First-principles data

PET-OMat-S (machine-learned potential) predicts that Sn₂FeZrHf₅ [#38] has an aggregate shear-wave velocity VS of 2.265 km/s and a Debye temperature (elastic) of 272.8 K.
PBEsol predicts that Mg at the Fe position (Mg_Fe) in Fe₂B [#140] (substitution level 1/16) has an electronic DOS in a window of about ±0.4 eV centered on the Fermi energy of 0.860 states/eV per atom, a DOS spin polarization near EF of -9.21 %, a net μ_spin per cell of 23.49 Bohr magnetons and a largest local spin magnetic moment μ_spin of 1.760 Bohr magnetons.
PBEsol predicts that NbTiZrN₃ [#107] has an average volume per atom of 11 Å³/atom.
LDA gives In₂AgAu₉ [#123] an electronic DOS in a window of about ±0.4 eV centered on the Fermi energy of 0.315 states/eV per atom.
r2SCAN gives the (001) surface of VPd2NiGe2 [P21/m] (14.4 Å film) a net spin moment of 0.2 μB/atom.
rev-vdW-DF2 gives Sn at the Ge position (Sn_Ge) in CaGe₂P₂ [#166] (substitution level 1/14) (remark: doubtful: it includes the strain energy of another functional's geometry) a substitution energy of -0.1 eV.
r²SCAN-L gives the (101) surface of Hg2SiS4 [I-42m] (15.1 Å film) an E_vac − E_CBM of 4.6 eV.
WC gives the neutral H vacancy (V_H) in CrNaK₂H₆ [#225] (30-atom host supercell) a net μ_spin per cell of 10 Bohr magnetons and a largest local spin magnetic moment μ_spin of 3.474 Bohr magnetons.
HISS predicts that the neutral Si vacancy (V_Si) in Al₄Pd₂LaSi [#129] (32-atom host supercell) has an electronic DOS in a window of about ±0.4 eV centered on the Fermi energy of 0.293 states/eV per atom.
LDA predicts that Ba at the Cs position (Ba_Cs) in AuCuCs₂Br₆ [#139] (substitution level 1/8) has a computed max. energy gap near EF of 1.373 eV and a computed energy gap between occupied and unoccupied states of 0.000 eV.
r2SCAN gives Pd₄Mo₄W₇V [#107] an E_form of 0.1 eV/atom.
PBEsol+DMFT predicts that substitutional Cr (Cr_Au) in body-centered cubic Au (Cr doping level: 3.12%) has a max. long-lived d moment (PM state) of 4.416 Bohr magnetons and a max. instantaneous d moment of 4.487 Bohr magnetons.
PBEsol predicts that the (10-11) surface of Fe3GaAl [R-3m] (16.7 Å film) has an electronic DOS in a window of about ±0.2 eV centered on the Fermi energy of 0.755 states/eV per atom, a DOS spin polarization near EF of -30.35 % and a largest local spin magnetic moment μ_spin of 2.192 Bohr magnetons.
HSE06 predicts that a neutral Zn vacancy (4-fold site) in RbZn4P3 [R-3m] (32-atom cell, from the pure elements) (remark: doubtful: it includes the strain energy of another functional's geometry) has a formation energy E_f of 2.0 eV.
PET-MAD-S 1.6 (machine-learned potential) gives PtBa₆As₂ [#12] a Hill-averaged shear modulus GH of 9.59 GPa, a VRH-averaged elastic modulus E of 24.35 GPa, a Poisson's ratio (Voigt–Reuss–Hill average) of 0.270, a polycrystalline P-wave velocity of 2.608 km/s, an aggregate shear-wave velocity VS of 1.465 km/s and a Debye temperature (elastic) of 133.3 K.
r2SCAN gives substitutional Ta (Ta_Ge) (site 2 of 2) in Ge-III (Ta doping level: 4.17%) a lattice parameter a of 5.997 angstrom, a c of 6.891 angstrom, an average of the 4 shortest interatomic distances from the doping site of 2.597 angstrom and a volume change per atom of -1.435 %.
PBEsol predicts that Fe at the Pt position (Fe_Pt) (12-fold site) in Al₂CuPt₂Ti [#10] (substitution level 1/12) (remark: doubtful) has a net μ_spin per cell of 2.562 Bohr magnetons.
AM05 gives Hf at the Mg position (Hf_Mg) in akimotoite (MgSiO₃) [#148] (substitution level 1/14) (remark: doubtful: it includes the strain energy of another functional's geometry) a substitution energy of 5.0 eV.
HSE12 gives the (100) facet of TaBa₂RbO₅ [#71] (t_film = 8.1 Å) an E_vac − E_CBM of 0.8 eV.
r²SCAN+SOC predicts that the (101̄0) facet of Al₃RhIr₂Zr₃ [#189] (t_film = 18.3 Å) has an electronic DOS in a window of about ±0.2 eV centered on the Fermi energy of 0.622 states/eV per atom.
mBEEF gives Sb at the Sn position (Sb_Sn) (site 1 of 2) in Sn₅La₈P [#82] (substitution level 1/10) an electronic DOS in a window of about ±0.4 eV centered on the Fermi energy of 0.727 states/eV per atom.
r2SCAN gives a (100) surface slab of Co₄CaAs₂ (thickness t ≈ 14 Å (ordered-cell indices)) (remark: doubtful) an electron work function of 4.6 eV.
TM predicts that the neutral Te vacancy (V_Te) (next to 2 Cd, 2 Pb and 2 Sn) in Sn₂CdPb₃Te₆ [#6] (24-atom host supercell) has an electronic DOS in a window of about ±0.4 eV centered on the Fermi energy of 0.199 states/eV per atom.
r2SCAN predicts that Ir substituting for Si in β-cristobalite SiO2 [I-42d] (12.5% Ir) has a net μ_spin per cell of 1 Bohr magnetons and a largest local spin magnetic moment μ_spin of 0.489 Bohr magnetons.
vdW-DF3-opt1 predicts that the (100) facet of AlZn₂Cu [#59] (t_film = 8.6 Å) (remark: doubtful) has an electronic DOS in a window of about ±0.2 eV centered on the Fermi energy of 0.274 states/eV per atom.
HSE06 gives the (010) facet of ordered In₁.₅Ga₀.₅NAs [#8] (t_film = 3.8 Å) an E_vac − E_VBM of 5.8 eV.
PET-OMat-S (machine-learned potential) predicts that Pd₂CaPAs [#107] has a bulk elastic modulus of 96 GPa.
GAM predicts that Sn at the Mn position (Sn_Mn) in AlB2-type MnB₂ [#191] (substitution level 1/8) (remark: doubtful: it relaxed to a cell whose proportions differ from the given one's by over 8%) has an electronic DOS in a window of about ±0.4 eV centered on the Fermi energy of 0.337 states/eV per atom, a DOS spin polarization near EF of -17.90 %, a net μ_spin per cell of 3.167 Bohr magnetons and a largest local spin magnetic moment μ_spin of 2.427 Bohr magnetons.
HSE06 predicts that the (010) facet of CuLaCaTe₃ [#11] (t_film = 8.6 Å) has an E_vac − E_VBM of 5.2 eV.
PBEsol+D3(BJ) predicts that C substituting for O (site 1 of 2) in orthorhombic LaGaO3 [Pnma] (1 in 24) (remark: doubtful: it includes the strain energy of another functional's geometry) has a substitution energy of 8.7 eV.
PBEsol gives Zn at the Cd position (Zn_Cd) in ordered Mg₀.₅Cd₀.₅SnAs₂ [#82] (substitution level 1/8) a substitution energy of -0.1 eV.
PET-OMAD-S (machine-learned potential) gives W at the Mo position (W_Mo) in Ni₂Ru₂Mo [#107] (substitution level 1/5) a substitution energy of 0.1 eV.